DFT results

formula, symmetry, method, remark, result
ordered Zn0.375Cd0.625Te, "P1, #1", bond-order (force field), doubtful: it relaxed to a cell whose proportions differ from the given one's by over 8%, shear modulus (Hill average) 6.48 GPa; Young's modulus (Hill average) 18.01 GPa; highest zone-centre vibration of the computed cell 248.9 cm⁻¹; energy of mixing from ZnTe and CdTe in the I4/m structure 26.66 meV/atom; Poisson's ratio (Hill average) 0.390; longitudinal speed of sound in a polycrystal 2.751 km/s
CoNi3Cu2, P3m1, EAM (force field), -, shear modulus (Hill average) 72.37 GPa; Young's modulus (Hill average) 187.2 GPa; elastic constant C11 276.4 GPa; elastic constant C12 104.1 GPa; elastic constant C13 78.46 GPa; elastic constant C33 282.4 GPa
Yb2H2BrCl, P4mm, HSE06, -, shear modulus (Hill average) 14.58 GPa; Young's modulus (Hill average) 34.49 GPa; energy of mixing from YbHCl and YbHBr in the P4/nmm structure 5.288 meV/atom; Poisson's ratio (Hill average) 0.182; longitudinal speed of sound in a polycrystal 2.374 km/s; transverse speed of sound in a polycrystal 1.479 km/s
Pb2La5O12, "C2/m, #12", MACE-MPA-0 (machine-learned potential), -, shear modulus (Hill average) 39.32 GPa; Young's modulus (Hill average) 106.1 GPa; Poisson's ratio (Hill average) 0.349; longitudinal speed of sound in a polycrystal 4.991 km/s; transverse speed of sound in a polycrystal 2.403 km/s; elastic Debye temperature 314.7 K
AlInPSb, "P3m1, #156", PET-OMAD-S (machine-learned potential), -, shear modulus (Hill average) 23.86 GPa; Young's modulus (Hill average) 62.75 GPa; elastic constant C11 85.00 GPa; elastic constant C12 43.21 GPa; elastic constant C13 35.27 GPa; elastic constant C33 112.7 GPa
In7P2As2Sb3, "R3m, #160", PBEsol, -, shear modulus (Hill average) 23.27 GPa; Young's modulus (Hill average) 60.57 GPa; elastic constant C11 85.20 GPa; elastic constant C12 36.15 GPa; elastic constant C13 29.94 GPa
Ti4Hf2Ir4Co2Al3Ga, Fmm2, PET-OMat-S (machine-learned potential), doubtful: it relaxed to a cell whose proportions differ from the given one's by over 8%, shear modulus (Hill average) 50.05 GPa; Young's modulus (Hill average) 136.2 GPa; highest zone-centre vibration of the computed cell 394.6 cm⁻¹; energy of mixing from Ti2HfIr2CoAl2 and Ti2HfIr2CoGa2 in the P-4m2 structure 0.492 meV/atom; Poisson's ratio (Hill average) 0.361; longitudinal speed of sound in a polycrystal 4.604 km/s
NiPdNa2O4, "P2/m, #10", PET-OMat-S (machine-learned potential), -, shear modulus (Hill average) 63.88 GPa; Young's modulus (Hill average) 160.2 GPa; Poisson's ratio (Hill average) 0.254